With PBEsol, we obtain for CrB-type ScSi (Cmcm) (-1% uniaxial strain along [010]) (remark: without LO-TO splitting) a top zone-centre optical mode of 402 1/cm.

Calculations on HfZr2TiO8 (P-42m) (-0.5% biaxial strain in the (100) plane) with PBEsol (remark: without LO-TO splitting) yield a top zone-centre optical mode of 731 1/cm.

Calculations on orthorhombic RuMo₂TiN₂ (Imm2) with PBEsol (remark: without LO-TO splitting) yield a top zone-centre optical mode of 618 1/cm.

Calculations on rhombohedral BeK₂Rb₂AsP (R3m) ([112̄0] axis strained by -3%, remaining dimensions unchanged) with r²SCAN (remark: without LO-TO splitting) yield a top zone-centre optical mode of 846 1/cm.

With SevenNet-0 (machine-learned potential), we obtain for LaNb2Ru3 (P4/mmm) (+2.4% biaxial strain in the (100) plane) (remark: without LO-TO splitting) a top zone-centre optical mode of 194 1/cm.

With HSE06, we obtain for tetragonal CuEuSF (P4/nmm) (remark: without LO-TO splitting) a top zone-centre optical mode of 314 1/cm.

Calculations on tetragonal Ag₂RbCsSe₂ (P4mm) (same cell size and shape as CsRbNa₂Se₂) with PBEsol (remark: without LO-TO splitting) yield a top zone-centre optical mode of 114 1/cm.

Calculations on triclinic InBr₂I (P1̄) (2 GPa) with PET-OMat-S+D3(BJ) (machine-learned potential) (remark: without LO-TO splitting) yield a top zone-centre optical mode of 243 1/cm.

Calculations on CsRbBr2F2 (I4mm) with r²SCAN (remark: without LO-TO splitting) yield a top zone-centre optical mode of 282 1/cm.

Calculations on monoclinic PbSnAu₂Cu₂O₄ (C2) with SevenNet-l3i5 (machine-learned potential) (remark: without LO-TO splitting) yield a top zone-centre optical mode of 506 1/cm.

With r2SCAN+D3(BJ), we obtain for Pd4Se3S5 (P3m1) (remark: without LO-TO splitting) a top zone-centre optical mode of 319 1/cm.

With PET-OMAD-S (machine-learned potential), we obtain for orthorhombic AlSc₄N₅ (Immm) (remark: without LO-TO splitting) a top zone-centre optical mode of 696 1/cm.

Calculations on tetragonal Be₄RbAs₃ (P4/mmm) with PBEsol (remark: without LO-TO splitting) yield a top zone-centre optical mode of 553 1/cm.

With MACE-MPA-0 (machine-learned potential), we obtain for TiVGe (I4/mmm) (+1% uniaxial strain along [100], other dimensions held) (remark: without LO-TO splitting) a top zone-centre optical mode of 267 1/cm.

Calculations on LaSc2In (P4/mmm) with MACE-MPA-0 (machine-learned potential) (remark: without LO-TO splitting) yield a top zone-centre optical mode of 161 1/cm.

Calculations on orthorhombic ZrTiGe₂Si₂ (F222) with PBEsol (remark: without LO-TO splitting) yield a top zone-centre optical mode of 387 1/cm.

Calculations on monoclinic Zn₃CdSe₂Te₂ (Pm) with PET-MAD-S 1.6 (machine-learned potential) (remark: without LO-TO splitting) yield a top zone-centre optical mode of 208 1/cm.

With PBE0, we obtain for monoclinic Ga₃InP₄ (Pm) (6 GPa) (remark: without LO-TO splitting) a top zone-centre optical mode of 421 1/cm.

Calculations on L10 manganese aluminum ([100] axis strained by +1%, remaining dimensions unchanged) with HSE06 (remark: doubtful; without LO-TO splitting) yield a top zone-centre optical mode of 266 1/cm.

Calculations on tetragonal GaMnGe (P4/nmm) with MACE-MPA-0 (machine-learned potential) (remark: without LO-TO splitting) yield a top zone-centre optical mode of 212 1/cm.

Calculations on rhombohedral Sn₂NaKCl₆ (R3) with PET-MAD-S 1.6 (machine-learned potential) (remark: without LO-TO splitting) yield a top zone-centre optical mode of 266 1/cm.

With MACE-MPA-0 (machine-learned potential), we obtain for monoclinic AlCdCuS₃ (Cm) (-2% biaxial strain parallel to (001)) (remark: without LO-TO splitting) a top zone-centre optical mode of 438 1/cm.

Calculations on CaAu2Al (R-3m) with PBEsol (remark: without LO-TO splitting) yield a top zone-centre optical mode of 279 1/cm.

Calculations on PCl3 (P63) (at 1 GPa) with HSE06+D3 (remark: without LO-TO splitting) yield a top zone-centre optical mode of 517 1/cm.